Computed values

formula; space group; functional; result
SrP8N14; Cmcm, orthorhombic; r2SCAN meta-GGA; "root-mean-square displacement of Sr along one axis at 298 K 0.090 Å; root-mean-square displacement of P along one axis at 298 K 0.055 Å; root-mean-square displacement of N along one axis at 298 K 0.072 Å"
Sr3Gd4O9; R3; r2SCAN meta-GGA; "root-mean-square displacement of Sr along one axis at 298 K 0.095 Å; root-mean-square displacement of Gd along one axis at 298 K 0.072 Å; root-mean-square displacement of O along one axis at 298 K 0.102 Å"
PdGeF6; R-3, rhombohedral; r2SCAN meta-GGA; "root-mean-square displacement of Pd along one axis at 298 K 0.085 Å; root-mean-square displacement of Ge along one axis at 298 K 0.079 Å; root-mean-square displacement of F along one axis at 298 K 0.112 Å"
Tl2CdSnTe4; I-42m, tetragonal; r2SCAN+rVV10; "root-mean-square displacement of Tl along one axis at 298 K 0.203 Å; root-mean-square displacement of Cd along one axis at 298 K 0.160 Å; root-mean-square displacement of Sn along one axis at 298 K 0.131 Å; root-mean-square displacement of Te along one axis at 298 K 0.137 Å"